First-principles data

r2SCAN run on wurtzite GaN (P63mc), Ge on Ga's site next to interstitial N, net spin 2 μB at charge +2 and 1 μB at charge +1 (remark: the pair isn't bound at some charges; such energies were too low in their lab check) finished: vertical emission energy if radiative (electron capture at charge +2) = 0.92 eV, vertical photoionization energy (hole release from charge +2) = 1.44 eV
HSE06 run on 4H-silicon carbide (P6₃mc), ruthenium atom occupying a silicon lattice site, at the h site of Si, total magnetic moment 1 μ_B for q = +1 and 0 μ_B for q = 0 (remark: such energies were too low in their lab check) finished: vertical emission energy if radiative (electron capture at charge +1) = 2.19 eV, vertical photoionization energy (electron release from charge 0) = 2.67 eV, vertical emission energy if radiative (hole capture at charge 0) = 0.47 eV, vertical photoionization energy (hole release from charge +1) = 0.95 eV
DD-r2SCAN run on zinc blende gallium arsenide (F-43m), pair made of an arsenic monovacancy and a carbon atom occupying an arsenic lattice site, spin state with total moment 0 μB for defect charge +2 and 1 μB for defect charge +1 (remark: one charge is never the lowest (negative U); such values missed their lab check) finished: vertical emission energy if radiative (electron capture at charge +2) = 0.58 eV, vertical photoionization energy (hole release from charge +2) = 0.77 eV
HISS run on wurtzite AlN (P63mc), Sr on Al's site, net spin 1 μB at charge 0 and 0 μB at charge -1 (remark: such values missed their lab check) finished: vertical emission energy if radiative (electron capture at charge 0) = 3.91 eV, vertical photoionization energy (electron release from charge -1) = 5.79 eV, vertical emission energy if radiative (hole capture at charge -1) = 0.83 eV, vertical photoionization energy (hole release from charge 0) = 2.71 eV
HSE06 run on 3C-gallium phosphide, mercury atom occupying a gallium lattice site, spin state with total moment 1 μB for defect charge 0 and 0 μB for defect charge -1 (remark: depends on the cell's size; such energies were too low in their lab check) finished: vertical emission energy if radiative (electron capture at charge 0) = 2.01 eV, vertical photoionization energy (electron release from charge -1) = 2.14 eV, vertical emission energy if radiative (hole capture at charge -1) = 0.12 eV, vertical photoionization energy (hole release from charge 0) = 0.25 eV
HISS run on monoclinic zirconia, selenium atom occupying an oxygen lattice site, on O bonded to 3 Zr at 2.09 Å on average, magnetization 0 μB per cell at charge +8 and 1 μB per cell at charge +7 (remark: it has rearranged away from the named sites; one charge is never the lowest (negative U); an unsure charge correction; such values missed their lab check) finished: vertical emission energy if radiative (electron capture at charge +8) = 2.01 eV
HSE06 run on rutile tin dioxide (P4₂/mnm), silver atom occupying a tin lattice site, spin state with total moment 1 μB for defect charge 0 and 2 μB for defect charge -1 (remark: such energies were too low in their lab check) finished: vertical emission energy if radiative (electron capture at charge 0) = 0.54 eV, vertical photoionization energy (electron release from charge -1) = 2.23 eV, vertical emission energy if radiative (hole capture at charge -1) = 0.63 eV, vertical photoionization energy (hole release from charge 0) = 2.32 eV
DD-r2SCAN run on HfZrO4 (Pc), S on O's site, on the O site with 2 Hf + 1 Zr neighbours at a mean 2.11 Å, net spin 0 μB at charge +2 and 1 μB at charge +1, in a metastable form at charge +1 (remark: a lower electronic state was found; one charge is never the lowest (negative U); such values missed their lab check) finished: vertical emission energy if radiative (electron capture at charge +2) = 0.74 eV
DD-r2SCAN run on monoclinic hafnium oxide, pair made of an oxygen monovacancy and an aluminum atom occupying a hafnium lattice site, oxygen site having 4 hafnium neighbours, mean distance 2.20 Å, excess of spin-up over spin-down worth 1 μB at charge 0 and 0 μB at charge -1, charge 0 relaxed to a metastable form (remark: the host also self-traps holes; such values missed their lab check) finished: vertical emission energy if radiative (hole capture at charge -1) = 3.64 eV, vertical photoionization energy (hole release from charge 0) = 5.68 eV
HISS run on bixbyite indium oxide (Ia-3), silver atom occupying an indium lattice site, indium site having 6 oxygen neighbours, mean distance 2.19 Å, excess of spin-up over spin-down worth 1 μB at charge +1 and 0 μB at charge 0, charge +1 relaxed to a metastable form (remark: such values missed their lab check) finished: vertical emission energy if radiative (electron capture at charge +1) = 1.47 eV, vertical photoionization energy (electron release from charge 0) = 3.43 eV
HSE06 run on rutile TiO2 (P42/mnm), Mn on Ti's site, net spin 4 μB at charge +1 and 3 μB at charge 0 (remark: the same atoms are lower as another defect; depends on the cell's size; such energies were too low in their lab check) finished: vertical emission energy if radiative (electron capture at charge +1) = 1.95 eV
DD-r2SCAN run on hexagonal lanthanum oxide (P-3m1), silicon atom occupying a lanthanum lattice site, spin-polarized, total moment 1 μB at charge state 0 and 0 μB at charge state -1, not the lowest-energy structure but a metastable one at charge state -1 (remark: one charge is never the lowest (negative U); depends on the cell's size; the host also self-traps holes; such values missed their lab check) finished: vertical emission energy if radiative (hole capture at charge -1) = 4.66 eV
HSE06 run on BN (F-43m), Cu on B's site, net spin 1 μB at charge -1 and 0 μB at charge -2 (remark: such energies were too low in their lab check) finished: vertical emission energy if radiative (electron capture at charge -1) = 1.59 eV, vertical photoionization energy (electron release from charge -2) = 2.47 eV, vertical emission energy if radiative (hole capture at charge -2) = 3.32 eV, vertical photoionization energy (hole release from charge -1) = 4.20 eV
HSE06 run on zincite (zinc oxide), vanadium atom occupying a zinc lattice site, spin state with total moment 0 μB for defect charge +3 and 1 μB for defect charge +2 (remark: such energies were too low in their lab check) finished: vertical emission energy if radiative (electron capture at charge +3) = 0.70 eV, vertical photoionization energy (hole release from charge +3) = 1.84 eV